formula, case, theory, average anion displacement relative to the cations [Å], effective charge of an anion over its travel [e]
"yttrium-doped HfO2 in the polar Pca2_1 phase, Y on 6.25% of cation sites with compensating V_O on 1.56% of O sites", "ε = -1% (biaxial), (111) film, Hf30Y2O63 SQS supercell, uniform P reversal, oxygen moving across the cation planes via a Pbcm structure", r2SCAN+rVV10, 0.690, -2.03
"strontium-doped Hf0.5Zr0.5O2 in the polar Pca2_1 phase, Sr on 3.12% of cation sites with compensating V_O on 1.56% of O sites", "biaxially strained (-1%) (001) film, single Zr16Hf15SrO63 SQS, coherent polarization reversal by exchange of the polar and nonpolar spacer layers", r2SCAN+rVV10, 0.551, -2.00